| crystal | space group | case | functional | remark | result |
|---|---|---|---|---|---|
| CsMgScSe3 | P21/m | - | r²SCAN+rVV10 | - | electric field gradient Vzz at Cs 5.56 ×10²¹ V/m²; η of the EFG at Cs 0.98; Cs NQCC (absolute value) 0.461 MHz; highest nuclear quadrupole resonance frequency of cesium 0.088 MHz; electric field gradient Vzz at Mg 0.83 ×10²¹ V/m²; η of the EFG at Mg 0.87 |
| Mg2MoCo5B2 | P4/mbm | - | r²SCAN | - | plasma frequency ωp 2.06 eV; RMS Fermi velocity 2.26 ×10⁵ m/s; bulk resistivity × electron mean free path 28.6 ×10⁻¹⁶ Ω m²; ωp,min 1.30 eV; ħω_p (max) 3.05 eV; figure of merit ρλ along the optimal transport axis 13.8 ×10⁻¹⁶ Ω m² |
| U2CuSb4 | P-4m2 | 121Sb Mössbauer resonance | r²SCAN | - | average isomer shift relative to InSb 0.19 mm/s |
| KTl2MnBr6 | P-1 | - | r²SCAN+U+rVV10 | - | volume 32.5 A^3/atom |
| AgBi2O3F | P21/m | - | r²SCAN+rVV10 | - | elastic modulus c44 17.8 GPa; elastic modulus c55 43.0 GPa; elastic modulus c66 23.3 GPa; elastic modulus c15 -8.7 GPa; elastic modulus c25 2.7 GPa; elastic modulus c35 2.9 GPa |
| CaGa2 | Imma | - | r²SCAN | - | PDOS(EF) of calcium 3d orbitals per eV per atom of Ca 0.24; PDOS(EF) of gallium 4s orbitals per eV per atom of Ga 0.054; PDOS(EF) of gallium 4p orbitals per eV per atom of Ga 0.18 |
| YCuS2 | Pnma | - | r²SCAN | - | effective mass of electrons along the crystallographic b axis 0.37 m₀; electron mass parallel to the c-axis 3.2 m₀; electron effective mass along a 4.6 m₀ |
| TmPdGa2 | Cmcm | - | r²SCAN | - | ε″ (interband, 0.5 eV) 37; ε″ (interband, 0.75 eV) 26; ε″ (interband, 1 eV) 27; ε″ (interband, 1.25 eV) 32; ε″ (interband, 1.5 eV) 24; ε″ (interband, 2 eV) 18 |
| LaRh4Zn8 | I4/mmm | - | r²SCAN | - | dNN(Rh–Zn) 2.56 Å; smallest zinc–zinc separation d_min 2.63 Å; dNN(La–Zn) 2.95 Å |
| Rb3ZnB5O10 | P21/c | - | r²SCAN | - | effective mass of electrons 0.55 m₀ |
| NdNi2B2C | I4/mmm | - | r²SCAN | 4f levels left out | computed energy gap 0.00 eV |
| PaICl | C2/m | - | r²SCAN+rVV10 | - | hole effective mass along the c axis 1.3 m₀; b-axis hole mass mh,b 1.6 m₀; hole effective mass perpendicular to the bc plane 15 m₀ |
| La2Zn6Ge3 | P-62m | - | r²SCAN | - | Ge 4s orbital occupancy per atom 1.5; EF-referenced center of mass of the occupied Ge 4s partial DOS -9.26 eV; Ge 4p orbital occupancy per atom 3.6; EF-referenced center of mass of the occupied Ge 4p partial DOS -3.24 eV |
| BaSi2S5 | Fd-3m | - | r²SCAN+rVV10 | - | effective mass of electrons 0.51 m₀ |
| LaIrAl2 | R-3m | - | r²SCAN | - | average Bader charge of La 1.43 e; average Bader charge of Ir -4.15 e; average Bader charge of Al 1.36 e |
| La3PS6 | Cmc21 | - | r²SCAN+rVV10 | - | elastic modulus c44 14.5 GPa; elastic modulus c55 8.2 GPa; elastic modulus c66 21.9 GPa |